Simulation summary

| Formula | System | Theory | Zero-point correction to the reaction energy (to the separated products) [eV] |
|---|---|---|---|
| silicon (001)-2x1 passivated with hydrogen except at the sites involved | reaction Ga(C2H5)2* → GaH(C2H5)* + C2H4(g) (β-hydride elimination; the group's β H atom goes to the Ga atom that bore the alkyl) at the two atoms of one dimer (Si-Ga(C2H5)2 and Si-H), 2.36 nm² supercell | r²SCAN+rVV10 | -0.19 |